[HSE06 hybrid DFT] Lu3SeSF5 [R3m, no. 160]: theoretical smallest direct gap = 3.45 eV
[DFT (PBEsol)] nickel manganese fluoride NiMn2F6 [P-42_1m, no. 113]: theoretical smallest direct gap = 0.57 eV
[HSE06 hybrid DFT] lithium manganese iron fluoride LiMnFeF6 [R3, no. 146]: theoretical smallest direct gap = 3.23 eV, ρ_calc = 3.51 g/cm3
[PBE0] KSbF6 (potassium hexafluoroantimonate(V)) [R-3, no. 148]: theoretical smallest direct gap = 8.42 eV, ρ_calc = 3.49 g/cm3; vs measured: KSbF6 (cubic, Ia-3): density = 3.457 g/cm³
[HSE06 hybrid DFT] radium barium bromide RaBaBr4 [I4_1/amd, no. 141]: theoretical smallest direct gap = 5.62 eV
[HSE06 hybrid DFT] VO2(M1) [P21/c]: theoretical smallest direct gap = 2.21 eV, ρ_calc = 4.65 g/cm3; vs measured: density = 4.65 g/cm³ (monoclinic, X-ray density)
[DFT (PBE)] rubidium lutetium chloride Rb2LuCl5 [C2, no. 5]: theoretical smallest direct gap = 5.18 eV
[HSE06 hybrid DFT] Tl3PS3 [R3m]: theoretical smallest direct gap = 1.52 eV